Calculated properties

According to HSE06, NaHgSbO4 (space group I-4) (remark: doubtful: it relaxed to a cell whose proportions differ from the given one's by over 8%; without LO-TO splitting) has a top optical phonon of 748 cm-1.

At the PBEsol level, RbK2TlBr4 (space group P2/m) (remark: without LO-TO splitting) shows a top optical phonon of 128 cm-1.

At the PET-OMAD-S (machine-learned potential) level, WVSiGe3 (space group Amm2) (remark: without LO-TO splitting) shows a top optical phonon of 315 cm-1.

According to MACE-MPA-0 (machine-learned potential), Li2TlSbO4 (space group I-42m) (remark: without LO-TO splitting) has a top optical phonon of 676 cm-1.